Crystal  Space group  Case  Method  Remark  Result  measured
tetragonal KTi2CP  #99  -  MACE-MPA-0 (machine-learned potential)  -  G_Hill 18.23 GPa; E_VRH 48.61 GPa; stiffness matrix element C11 87.19 GPa; stiffness matrix element C12 66.57 GPa; stiffness matrix element C13 22.54 GPa; stiffness matrix element C33 63.80 GPa  -
w-BN  P63mc  +3% uniaxial strain along [0001]  DFT-r2SCAN  -  m_h* (harmonic average over directions) 0.662 m₀; total energy per atom referenced to zero strain 16.14 meV atom⁻¹; uniaxial stress (tension positive) 28.03 GPa  -
AlN  Fm-3m  -  SevenNet-0+D3(BJ) (machine-learned potential)  -  total energy per atom referenced to the wurtzite (B4) structure 93.06 meV atom⁻¹  -
orthorhombic Au4In7Sb  #38  ε_[010] = -1.5%, uniaxial  PET-OMAD-S (machine-learned potential)  -  total energy per atom referenced to zero strain 0.600 meV atom⁻¹; uniaxial stress (tension positive) -0.543 GPa  -
trigonal CaAl2Si2  #164  -  DFT-PBE  without LO-TO splitting  ω_max(Γ) 373 1/cm  -
tetragonal Hf2AgIn  #99  -  DFT (LDA)  -  cell volume per atom 19.6 A^3/atom  -
tetragonal Al2AsP  #115  ε_[110] = -0.5%, uniaxial  DFT-PBE  -  computed band gap E_g 1.24 eV  -
trigonal PtCu2  #164  -  AM05  -  DOS within ~0.2 eV of E_F 0.348 states/eV per atom; ⟨v_F⟩ 8.351 10⁵ m/s  -
tetragonal MoAg  #123  biaxially strained by +1.2% in the (001) plane  DFT-PBEsol  -  DOS within ~0.2 eV of E_F 0.721 states/eV per atom; ⟨v_F⟩ 5.831 10⁵ m/s; average in-plane stress (σ_xx + σ_yy)/2 (tensile > 0) 4.111 GPa  -
hexagonal Nb5CN4  #187  under an applied pressure of 3 GPa  DFT-PBEsol  -  (V − V_0)/V_0 -0.904 %  -
trigonal Cd5HgS5Se  #156  under an applied pressure of 0.5 GPa  r2SCAN+rVV10  -  computed lowest direct bandgap 0.822 eV  -
Ga-I  -  biaxially strained by -0.5% in the (100) plane  DFT-PBEsol  doubtful: the k-mesh, or the interpolation on it, may be too coarse  lowest zone-centre optic mode frequency (negative when imaginary) 65.65 1/cm  -
monoclinic Ta2VC3  #12  Immm ordered phase  SCAN  -  DOS within ~0.4 eV of E_F 0.440 states/eV per atom  -
Ir2GeSi  P21  +1.5% biaxial strain in the (001) plane, other dimensions held  PET-MAD-S 1.6 (machine-learned potential)  -  total energy per atom referenced to zero strain 8.383 meV atom⁻¹; average in-plane stress (σ_xx + σ_yy)/2 (tensile > 0) 6.151 GPa  -
monoclinic B4N3Sb  #12  -  rVV10  -  cell volume per atom 13.1 A^3/atom  -
tetragonal Rb3TaO8  #121  -  vdW-DF-cx  -  computed band gap E_g 3.00 eV  -
ScRuP  P-62m  -  DFT-PBE  -  DOS within ~0.2 eV of E_F 0.330 states/eV per atom  -
orthorhombic ZnSnCSe  #24  ε_[010] = +0.75%, uniaxial  PBEsol+U  -  total energy per atom referenced to zero strain 0.220 meV atom⁻¹; uniaxial stress (tension positive) 0.517 GPa  -
O3-NaScO2  -  -  r2SCAN+rVV10  -  computed band gap E_g 4.54 eV  -
T′-Nd2CuO4  #139  -  DFT-PBE  -  magnetic moment 0.81 μB per atom  -
orthorhombic RbYOSe  #25  same cell size and shape as RbLaOSe  MACE-MPA-0 (machine-learned potential)  -  B_0 25 GPa  -
cubic CsCr2O6  #227  -  optB86b-vdW  -  computed band gap E_g 0.00 eV  -
orthorhombic Cd6SeTe5  #65  -  DFT-r2SCAN  -  lattice parameter along the a axis 6.018 Å; b-axis lattice constant 18.16 Å; c 6.017 Å; crystal density 7.029 g/cc; average distance from each atom to its closest neighbor 2.954 Å  -
monoclinic YLuSi2O7  #5  -  MACE-MPA-0 (machine-learned potential)  -  E_form -3.43 eV per atom  -
tetragonal SrRuO3  #140  biaxially strained by -2.4% in the (100) plane  DFT-PBE  -  c 7.840 Å; crystal density 6.504 g/cc; average distance from each atom to its closest neighbor 2.089 Å; shortest bond length from O to its first coordination sphere 1.960 Å; longest O bond length in the first coordination shell 1.998 Å; lattice strain perpendicular to the (100) planes 2.326 %  unstrained SrRuO3 (orthorhombic, Pnma): density = 6.484 g/cm³
AgInSn2  P-3m1  -  rev-vdW-DF2  doubtful: it includes the strain energy of another functional's geometry  E_form 0.06 eV per atom  -
tetragonal NaZn2Mg2  #139  -  DFT (LDA)  -  lowest zone-centre optic mode frequency (negative when imaginary) 93.32 1/cm  -
orthorhombic SnGeSi2O8  #65  -  DFT-PBEsol  -  energy relative to the ordered Immm structure -3.663 meV atom⁻¹  -
orthorhombic TiTa  #65  +3% axial strain along [100] at fixed cross-section  DFT-PBE  -  DOS within ~0.2 eV of E_F 1.801 states/eV per atom; ⟨v_F⟩ 3.491 10⁵ m/s  -
trigonal LiSbTe2  #164  ε_[0001] = -2%, uniaxial  DFT-r2SCAN  -  computed lowest direct bandgap 0.958 eV  -
cubic GaAl3N4  #215  -  DFT (LDA)  -  lowest zone-centre optic mode frequency (negative when imaginary) 248.2 1/cm; average high-frequency dielectric constant 4.792; static refractive index n(0) averaged over directions 2.189; double refraction (n_e − n_o) 0.000  -
InOF  Fddd  +1.5% biaxial strain in the (010) plane, other dimensions held  DFT-PBE  -  average in-plane stress (σ_xx + σ_yy)/2 (tensile > 0) 4.168 GPa  -